Simulation summary

| compound | symmetry | case | theory | remark | result |
|---|---|---|---|---|---|
| gaseous Ni(CO)(PH3) | - | name: carbonyl(phosphine)nickel | ωB97X-D3(BJ) | - | Hirshfeld charge on the Ni atom -0.15 e; Hirshfeld charge on the carbonyl ligand -0.07 e; Hirshfeld charge on the phosphine ligand 0.21 e |
| NiSi (nickel monosilicide) | Pnma | Li dopant on a Si site (LiSi) | RPBE on r²SCAN geometries | not checked against measurements | solution energy (against bulk Li and bulk Si) 0.36 eV |
| Si adsorbed on free-standing single-layer 2H-MoS2 | - | - | DFT-HSE06 | such values missed their lab check | transition level above valence band (+2/+1) 0.49 eV; transition level below conduction band (+2/+1) 1.73 eV; transition level relative to the vacuum level (+2/+1) -5.88 eV; transition level above valence band (+1/0) 1.24 eV; transition level below conduction band (+1/0) 0.98 eV; transition level relative to the vacuum level (+1/0) -5.14 eV |
| clean Cu(110) surface after uptake of 16.7 Cl atoms/nm² | - | removal of one surface atom as CuCl2(g), surface area of 0.72 nm² per cell | RPBE//r²SCAN+rVV10 | not checked against measurements; a rebuilt layer, which a real surface needn't reach; an upper bound | removal energy (at the easiest site found, with any ligands taken from the surface) 0.82 eV |
| O interstitial in amorphous In-Ga-Zn-O (In:Ga:Zn = 10:1:1) | - | peroxide site, bond lengths at q = 0: O(1)–Ga 1.87 Å, O(1)–In 2.24 Å, O(2)–In 2.21 and 2.30 Å | DFT-HSE06 | a learned potential made the glass; not checked against measurements, and a related check on crystals missed; one site in one model | transition level above valence band (0/-2) 1.78 eV |
| low-density a-InGaZnO4 (ρ = 4.75 g/cm³) | - | O atom (bonded to 2 In, 1 Ga and 1 Zn at 1.89 to 2.40 Å), quenched, defect-free, sample ID 1 | HSE06 on r²SCAN geometries | such values missed their lab check; a learned potential made the glass | quadrupole coupling C_Q of ¹⁷O -3.07 MHz |
| amorphous Si2N2O with 1.7 NH2, 3.4 OH and 3.4 NH per nm² | - | C atom (in C2H4O; bonded to H, O and C, and to N of the surface) of reacted MeCHO (turned into C2H6NO (with NH2 from the slab, on Si)), coverage 0.85 per nm² | r²SCAN on r²SCAN+rVV10 geometries | one small patch, and a learned potential made the glass; the surface is metastable, as it has a lower form; other products may be lower | Bader charge of C (ground state) 0.91 e; Bader charge of C (with the core hole, counting its charge) -0.21 e; adsorbate's gain of Bader electrons with the core hole (which overstates the charge transfer) 0.69 |
| β-silicon nitride | - | C-B pair (CSi–BSi), charge +1, spin 1, about Cs symmetry, nucleus: Si with 4 N at 1.73 to 1.75 Å, 3.15 Å from the atom with the most spin, mean of 2 alike | DFT-HSE06 | the isotropic part lacks core polarization | isotropic ²⁹Si hyperfine coupling a 3.16 MHz; axial ²⁹Si hyperfine coupling b (A∥ = a + 2b) -0.50 MHz |
| the reaction CH3NH2* → CH3NH* + H* on Si-terminated tetragonal WSi2(112) | - | - | rev-vdW-DF2 | this method missed its lab check | activation barrier from the adsorbed reactant 0.90 eV; energy of the transition state relative to the gas-phase reactant -0.38 eV |
| Si0.5Ge0.5(100)-(2×1):Cl (1 Cl per dimer atom) | - | Si2H6 adsorbed, 1.22 nm² surface unit cell, gas-phase pressure of 10 Pa | transition-state theory on HSE06-D3(BJ)//r²SCAN+rVV10 | not checked against measurements; a lower, reacted state exists; one random arrangement of the alloy | log10 of the equilibrium fractional coverage by the intact molecule, ignoring reactions (250 °C) -8.4 |
| D022 Al3Hf | I4/mmm | relaxed using the r2SCAN functional | DFT-r2SCAN | - | mean Fermi velocity 7.79 ×10⁵ m/s |
| Ir3Si5 | P2_1/c | - | optB88-vdW//rev-vdW-DF2 | not checked against measurements | harmonic free energy of formation at 200 °C -0.518 eV/atom; harmonic free energy of formation at 300 °C -0.516 eV/atom; harmonic free energy of formation at 400 °C -0.515 eV/atom |
| reaction Ir(Cp)* → Ir* + (Cp)* on Ir(111) precovered with 5.8 O per nm² | - | in-plane cell area 1.03 nm² | harmonic transition-state theory on optB88-vdW//rev-vdW-DF2 | the same calculation in rev-vdW-DF2 missed its lab check on clean surfaces' barriers; DFT didn't follow the whole path | log10 of the forward rate constant in s⁻¹ (200 °C) -14.2; log10 of the forward rate constant in s⁻¹ (300 °C) -9.9; log10 of the forward rate constant in s⁻¹ (400 °C) -6.9; log10 of the backward rate constant in s⁻¹ (300 °C, per site at unit coverages) -4.3 |
| W (tungsten) | Im-3m | Pb_W at the unstable stacking fault along the 1/2[11-1] slip path on (112) | DFT-r2SCAN | not checked against measurements | segregation energy (on the site nearest the fault plane, negative if bound) -1.510 eV |
| non-crystalline SiO2 with 4.1 surface OH groups per square nanometer | - | Mo(CO)6 adsorbed on a full inhibitor layer of trimethoxy(phenyl)silane (bound by SiPh(OMe)3 + H* → SiC8H11O2* + CH4O; 2.1 per nm²), A = 1.45 nm² per cell | transition-state theory on ωB97M-V//r²SCAN+rVV10 | not checked against measurements; one patch of a glass that a learned potential made; the slab has a lower form; with estimated vibrations | Arrhenius activation energy of molecular desorption (250 °C) 0.54 eV; log10 of the rate constant of molecular desorption in s⁻¹ (150 °C) 9.9; log10 of the rate constant of molecular desorption in s⁻¹ (250 °C) 11.2; log10 of the rate constant of molecular desorption in s⁻¹ (350 °C) 12.0 |
| amorphous mixed oxide of indium, gallium and zinc in the atomic proportions 2:1:1 | - | O atom (bonded to 3 In; 2.97 Å from the defect) at an O vacancy (charge +2; the missing O was bonded to 2 In and 2 Zn; nearest metals Zn at 1.8 Å, Zn at 2.1 Å, In at 2.3 Å, In at 2.7 Å and Ga at 3.3 Å) | DFT-r2SCAN | such values missed their lab check; a learned potential made the glass; includes a lasting rearrangement of the glass | quadrupole coupling C_Q of ¹⁷O 4.76 MHz; field-gradient asymmetry η 0.54 |